With r2SCAN+rVV10, we obtain for PuCu$_{2}$RbBr$_{6}$ [R$\bar{3}$] an absolute local spin moment on Pu including SOC of 4.67 μ_B.
With r2SCAN+U, we obtain for UHgK$_{2}$I$_{6}$ [R3] an absolute local spin moment on U including SOC of 1.99 μ_B and a net spin magnetisation including spin-orbit coupling of 1.92 μB per formula unit.